First-principles data

Formula, Case, Method, Remark, Result
"H-covered Si(001)-(2×1) with rebonded SB step edges, apart from the reacting sites", "reaction SnCl4(g) → SnCl3* + Cl* (dissociative adsorption) at two neighbouring rebonded atoms at a step's foot (bare Si and bare Si), surface supercell of 4.73 nm²", HSE06-D3(BJ)//r2SCAN+rVV10, not checked against measurements, reaction energy relative to the separated reactants -3.74 eV
reaction CH3C* → CH2C* + H* on Si-terminated ZrSi2(021) (axes c < a < b), -, r2SCAN+rVV10//rev-vdW-DF2, not checked against measurements, "reaction energy relative to isolated adsorbed species, without coadsorbate interactions 0.22 eV"